Simulation summary

We ran HSE06 on r2SCAN geometries on Si(i) migration in trigonal Ta2C (P-3m1, #164) (remark: not checked against measurements) and found that its upper bound on the migration barrier (in all three dimensions) is 3.49 eV.